With DFT-r2SCAN, we obtain for C₂In₂TaTi₃ (P3m1) a lattice parameter a of 3.125 Å and a lattice parameter c of 14.26 Å.
Calculations on the (100) surface of TbVO4 (I41/amd) (10.7 Å film) with PET-OMat-S (machine-learned potential) yield a surface energy γ of 0.51 J/m2.
With DFT-HSE06, we obtain for substitutional niobium on the zirconium site (Nb_Zr) (11-fold site) in Hf₂Zr₇ (P6̄2m) (on 1 of 21 sublattice sites) a density of electronic states g(E) within roughly 0.4 eV on either side of the Fermi level of 0.844 states/eV per atom.
With SevenNet-l3i5+D3(BJ) (machine-learned potential), we obtain for S₄Se₂Sn₃ (C2/m) (remark: without LO-TO splitting) a maximum zone-center phonon frequency (no LO-TO splitting) of 311 cm^-1.
Calculations on substitutional silver on the cobalt site (Ag_Co) (14-fold site) in Al₅Co₂Ni₂Ru (Cm) (on 1 of 6 sublattice sites) with vdW-DF2 (remark: doubtful: it includes the strain energy of another functional's geometry) yield an energy of substitution of 1.59 eV.
Calculations on MoS₄Te₂W₂ (Cm) with rev-vdW-DF2 yield an orientationally averaged effective hole mass (harmonic average) of 0.904 m0.
Calculations on N substituting for O (2-fold site) in GdSeO3Cl (Pnma) (1 in 12) with DFT-r2SCAN yield a net spin magnetic moment per cell of 29 μ_B and a largest local spin magnetic moment μ_spin of 6.932 μ_B.
Calculations on substitutional nickel on the iron site (Ni_Fe) in C₂FeSc (P4/nmm) (on 1 of 8 sublattice sites) with DFT-HSE06 yield a density of electronic states g(E) within roughly 0.4 eV on either side of the Fermi level of 0.258 states/eV per atom, a degree of spin polarisation around EF of -2.61 %, a net spin magnetic moment per cell of 11.65 μ_B and a largest local spin magnetic moment μ_spin of 2.146 μ_B.
With DFT-r2SCAN, we obtain for P substituting for Te (site 1 of 2) in Sc5BiTe4 (C2/m) (1 in 12) a lattice parameter a of 7.205 Å, a b lattice parameter of 20.80 Å, a lattice parameter c of 4.158 Å, an average nearest-neighbor distance at the 6-coordinate dopant site of 2.536 Å and a ΔV_atom/V_atom of -1.373 %.
Calculations on the (10-10) surface of NbIrIn (P-62m) (6.7 Å film) with PET-OMat-S (machine-learned potential) yield a surface energy γ of 1.83 J/m2.
With DFT-r2SCAN, we obtain for the (0001) surface of Co2Pt3Ni (P-3m1) (12.9 Å film) a net spin moment of 0.96 μB per atom.
With DFT-PBEsol, we obtain for neutral oxygen at an interstitial site (Oᵢ) in Ag₅CuSc₆ (Immm) (24-atom supercell, elemental reference states) an E_f of -4.57 eV.